Calculated properties

Task: estimate the SevenNet-0 (machine-learned potential) result for orthorhombic PdLi$_2$F$_3$Br in #38 (remark: without LO-TO splitting).
Answer: maximum zone-center phonon frequency (no LO-TO splitting) 434 cm^-1

Q: What does r2SCAN give for CaTiN2 in R-3m (on the lattice of CaHfN2)?
A: The mean nearest-neighbour (NN) spacing is 2.280 Å and the mean bond length between the Ti site and its 6 nearest neighbours is 2.199 Å.

Task: estimate the PBEsol result for tetragonal Ti$_2$ZrScAs$_2$ in #107.
Answer: enthalpy of formation -1.07 eV per atom

Q: What does BLYP give for PdTl2Cl6 in Fm-3m?
A: The enthalpy of formation is -0.90 eV per atom.